LAK on r2SCAN geometries gives an O atom (bonded to 3 In and 1 Ga; 3.67 Å from the defect) at interstitial H (charge +1; as a hydroxyl; nearest metals Ga at 2.3 Å, Ga at 2.5 Å, Ga at 2.6 Å, In at 2.7 Å and In at 3.5 Å) in amorphous mixed oxide of indium, gallium and zinc in the atomic proportions 2:2:1 (remark: such values missed their lab check; a learned potential made the glass; includes a lasting rearrangement of the glass) a ¹⁷O quadrupole coupling constant (C_Q) of -3.23 MHz.
DFT-r2SCAN predicts that an O atom (bonded to 2 In and 1 Ga at 1.90 to 2.11 Å) in amorphous In-Ga-Zn oxide (In:Ga:Zn = 2:1:1) (defect-free, quenched sample 5) (remark: such values missed their lab check; a learned potential made the glass) has a ¹⁷O quadrupole coupling constant (C_Q) of 4.73 MHz and a η (EFG) of 0.49.
DFT-r2SCAN predicts that an O atom (bonded to 1 In, 1 Ga and 1 Zn; 3.37 Å from the defect) at interstitial H (charge -1; as H on metal; nearest metals Zn at 1.6 Å, Ga at 1.9 Å, Zn at 2.7 Å, Zn at 3.0 Å and Zn at 3.6 Å) in amorphous InGaZnO₄ (remark: such values missed their lab check; a learned potential made the glass; usually not the lowest form at this charge) has a ¹⁷O quadrupole coupling constant (C_Q) of 4.14 MHz and a η (EFG) of 0.37.
HSE06 on r2SCAN geometries gives an O atom (bonded to 1 In and 3 Zn at 1.94 to 2.14 Å) (the lower in coupling of 2 such) in indium zinc oxide (amorphous, 1 In per 2 Zn) (melt-quench model no. 2, without defects) (remark: such values missed their lab check; a learned potential made the glass) a ¹⁷O quadrupole coupling constant (C_Q) of 2.98 MHz.
LAK on r2SCAN geometries predicts that an O atom (bonded to 2 In and 1 Zn; 2.03 Å from the defect) at interstitial H (charge -1; as a hydroxyl; nearest metals Zn at 2.4 Å, Ga at 2.5 Å, Zn at 2.6 Å, In at 2.8 Å and In at 3.0 Å) in amorphous mixed oxide of indium, gallium and zinc in the atomic proportions 5:1:6 (remark: such values missed their lab check; a learned potential made the glass; it may ionize in a larger cell; metals trap two of the electrons, and in HSE06 such forms are almost never as stable as charge +1) has a ¹⁷O quadrupole coupling constant (C_Q) of 3.75 MHz.
r2SCAN with semicore states gives an O atom (bonded to 1 Ga and 2 Zn at 1.79 to 1.94 Å) (the higher in coupling of 2 such) in amorphous mixed oxide of indium, gallium and zinc in the atomic proportions 1:3:2 (melt-quench model no. 2, without defects) (remark: such values missed their lab check; a learned potential made the glass) a ¹⁷O quadrupole coupling constant (C_Q) of 4.51 MHz.
DFT-r2SCAN predicts that an O atom (bonded to 1 Ga and 3 Zn; 2.89 Å from the defect) at an O vacancy holding one H (charge +1; as H on metal; the missing O was bonded to 1 In and 2 Zn; nearest metals Zn at 2.0 Å, Zn at 2.2 Å, In at 2.5 Å, Zn at 3.0 Å and In at 3.1 Å) in amorphous mixed oxide of indium, gallium and zinc in the atomic proportions 2:1:3 (remark: such values missed their lab check; a learned potential made the glass) has a ¹⁷O quadrupole coupling constant (C_Q) of -3.44 MHz and a η (EFG) of 0.60.
HSE06 on r2SCAN geometries predicts that an O atom (bonded to 1 Ga and 3 Zn; 3.37 Å from the defect) at interstitial H (charge +1; as a hydroxyl; nearest metals Zn at 2.3 Å, Zn at 2.4 Å, Zn at 2.5 Å, Zn at 2.7 Å and Zn at 2.7 Å) in gallium zinc oxide (amorphous, 1 Ga per 5 Zn) (remark: such values missed their lab check; a learned potential made the glass; includes a lasting rearrangement of the glass) has a ¹⁷O quadrupole coupling constant (C_Q) of -3.25 MHz.
HSE06 on r2SCAN geometries predicts that an O atom (bonded to 3 In at 2.06 to 2.23 Å) in amorphous In2O3 (defect-free, quenched sample 4) (remark: such values missed their lab check; a learned potential made the glass) has a ¹⁷O quadrupole coupling constant (C_Q) of 5.90 MHz.
LAK on r2SCAN geometries gives an O atom (bonded to 3 Ga; 2.46 Å from the defect) at an O vacancy (charge 0; the missing O was bonded to 2 In and 2 Ga; nearest metals Ga at 1.8 Å, In at 1.8 Å, Ga at 2.2 Å, In at 2.8 Å and Ga at 3.5 Å) in indium gallium oxide (amorphous, 1 In per 2 Ga) (remark: such values missed their lab check; a learned potential made the glass; includes a lasting rearrangement of the glass) a ¹⁷O quadrupole coupling constant (C_Q) of 3.15 MHz.
HSE06 on r2SCAN geometries predicts that an O atom (bonded to 1 In, 1 Ga and 2 Zn; 2.22 Å from the defect) at interstitial H (charge -1; as H on metal; nearest metals Zn at 1.8 Å, In at 1.8 Å, Ga at 2.3 Å, Zn at 2.6 Å and In at 3.5 Å) in amorphous mixed oxide of indium, gallium and zinc in the atomic proportions 3:1:2 (remark: such values missed their lab check; a learned potential made the glass; usually not the lowest form at this charge) has a ¹⁷O quadrupole coupling constant (C_Q) of -2.96 MHz.
LAK on r2SCAN geometries gives an O atom (of a hydroxyl; neighbours Ga at 1.92 Å (which has 5 O), In at 2.21 Å (6 O), In at 2.52 Å (6 O); H at 0.969 Å; 0.97 Å from the defect) at interstitial H (charge +1; as a hydroxyl; nearest metals Ga at 2.4 Å, In at 2.6 Å, Ga at 2.9 Å, In at 3.0 Å and In at 3.2 Å) in indium gallium oxide (amorphous, 1 In per 1 Ga) (remark: such values missed their lab check; a learned potential made the glass) a ¹⁷O quadrupole coupling constant (C_Q) of -6.98 MHz and a η (EFG) of 0.37.
HSE06 on r2SCAN geometries gives an O atom (neighbours Ga at 1.86 Å (which has 4 O), Zn at 1.94 Å (4 O), In at 2.21 Å (5 O); 2.61 Å from the defect) at an O vacancy (charge +2; the missing O was bonded to 2 In and 2 Zn; nearest metals Zn at 2.4 Å, In at 2.4 Å, In at 2.4 Å, Zn at 2.9 Å and Zn at 3.4 Å) in amorphous mixed oxide of indium, gallium and zinc in the atomic proportions 1:1:4 (remark: such values missed their lab check; a learned potential made the glass) a ¹⁷O quadrupole coupling constant (C_Q) of 4.89 MHz and a η (EFG) of 0.33.
LAK on r2SCAN geometries gives an O atom (bonded to 1 In, 1 Ga and 1 Zn at 1.84 to 2.07 Å) (the higher in coupling of 2 such) in amorphous mixed oxide of indium, gallium and zinc in the atomic proportions 1:4:1 (melt-quench model no. 1, without defects) (remark: such values missed their lab check; a learned potential made the glass; the sign means little, as η is near 1) a ¹⁷O quadrupole coupling constant (C_Q) of -4.36 MHz.
r2SCAN with semicore states gives an O atom (bonded to 2 In and 1 Ga at 1.85 to 2.21 Å) in amorphous mixed oxide of indium, gallium and zinc in the atomic proportions 3:2:1 (melt-quench model no. 2, without defects) (remark: such values missed their lab check; a learned potential made the glass) a ¹⁷O quadrupole coupling constant (C_Q) of 4.20 MHz.
HSE06 on r2SCAN geometries predicts that an O atom (bonded to 2 In and 1 Ga; 3.70 Å from the defect) at an O vacancy holding one H (charge +1; as H on metal; the missing O was bonded to 2 In and 2 Zn; nearest metals In at 2.0 Å, Zn at 2.2 Å, In at 2.3 Å, Zn at 2.6 Å and In at 3.4 Å) in amorphous mixed oxide of indium, gallium and zinc in the atomic proportions 4:2:3 (remark: such values missed their lab check; a learned potential made the glass) has a ¹⁷O quadrupole coupling constant (C_Q) of -4.00 MHz.
HSE06 on r2SCAN geometries predicts that an O atom (bonded to 3 Ga; 3.49 Å from the defect) at an O vacancy holding two H (charge +2; as one H on metal and a hydroxyl; the missing O was bonded to 3 Ga; nearest metals Ga at 2.0 Å, Ga at 2.2 Å, Ga at 2.6 Å, Ga at 3.2 Å and Ga at 3.4 Å) in amorphous In-Ga oxide (In:Ga = 1:5) (remark: such values missed their lab check; a learned potential made the glass) has a ¹⁷O quadrupole coupling constant (C_Q) of 6.96 MHz.
HSE06 on r2SCAN geometries predicts that an O atom (bonded to 3 In and 1 Ga; 3.21 Å from the defect) at interstitial H (charge -1; as H on metal; nearest metals In at 1.8 Å, In at 1.9 Å, Ga at 3.1 Å, Ga at 3.3 Å and In at 3.3 Å) in amorphous mixed oxide of indium, gallium and zinc in the atomic proportions 10:1:1 (remark: such values missed their lab check; a learned potential made the glass; usually not the lowest form at this charge; includes a lasting rearrangement of the glass; the sign means little, as η is near 1) has a ¹⁷O quadrupole coupling constant (C_Q) of -2.58 MHz.